First-principles data

Calculations on orthorhombic RbLiThS<sub>3</sub> (Cmcm, No. 63) with r2SCAN+rVV10 shifted to the HSE06 gap yield a n<sub>∞</sub> of 2.15, an optical permittivity ε<sub>opt</sub> of 4.64, a n at 589 nm of 2.25, a double refraction at long wavelengths of 0.162, a birefringence at a wavelength of 589 nm of 0.194 and an Abbe number (ν<sub>d</sub>) of 16.
With r2SCAN, we obtain for rhombohedral Ti<sub>2</sub>AlN (R-3m, No. 166) a number of 3d electrons per titanium atom in filled states of 2.7, a normalized first moment of the occupied Ti 3d projected density of states about E<sub>F</sub> of -2.56 eV, a number of 3p electrons per aluminum atom in filled states of 2.4, a normalized first moment of the occupied Al 3p projected density of states about E<sub>F</sub> of -3.16 eV, a number of 2p electrons per nitrogen atom in filled states of 4.1 and a normalized first moment of the occupied N 2p projected density of states about E<sub>F</sub> of -5.60 eV.
With r2SCAN, we obtain for triclinic InAl<sub>2</sub>B<sub>28</sub> (P1, No. 1) an elastic constant C<sub>45</sub> of 9.2 GPa, an elastic constant C<sub>46</sub> of -10.4 GPa and an elastic constant C<sub>56</sub> of -9.6 GPa.
With r2SCAN, we obtain for monoclinic Mg<sub>2</sub>Pt<sub>2</sub>Al<sub>3</sub> (C2/m, No. 12) a resistivity–mean free path product along the worst axis of 32.9 ×10⁻¹⁶ Ω m².
With r2SCAN, we obtain for Sr2Rh4CuSn3 (P-4m2) a reflectivity at 450 nm of 51 %, a reflectivity at 550 nm of 53 %, a reflectivity at 633 nm of 55 % and a reflectivity at 650 nm of 55 %.
With r2SCAN+rVV10 shifted to the HSE06 gap, we obtain for LiAgSn2Cl6 (R3) a n<sub>∞</sub> of 1.99, an optical permittivity ε<sub>opt</sub> of 3.95, a n at 589 nm of 2.05, a double refraction at long wavelengths of 0.034, a birefringence at a wavelength of 589 nm of 0.043 and an Abbe number (ν<sub>d</sub>) of 21.
With r2SCAN, we obtain for HoPdSn (P-62m) an average volume of holmium atoms by Bader partitioning of 16.6 Å^3, an average volume of palladium atoms by Bader partitioning of 23.4 Å^3 and an average volume of tin atoms by Bader partitioning of 24.1 Å^3.
Calculations on tetragonal IrPdAl<sub>2</sub> (P4/mmm, No. 123) with r2SCAN yield an average net Bader charge per Ir atom of -2.69 e, an average net Bader charge per Pd atom of -1.56 e and an average net Bader charge per Al atom of 2.13 e.